* aqueous-phase [Cr(CH$_3$N$_5$)(OH)$_2$(H$_2$O)$_3$]+, octahedral, quartet, ligand bound by 1 ring N, protonated at ring N; ligand, in any protonation state: 5-aminotetrazolate: ωB97M-V/SMD//B3LYP-D4 with no outer waters q$_{IAO}$(Cr) 1.49 e, intrinsic atomic orbital charge on the 5-aminotetrazolate ligand 0.22 e, mean IAO fragment charge per hydroxido ligand -0.57 e, ⟨q$_{IAO}$⟩ of the H₂O ligands 0.14 e, most positive IAO partial charge among the hydrogen atoms 0.439 e, integrated spin density on Cr 2.90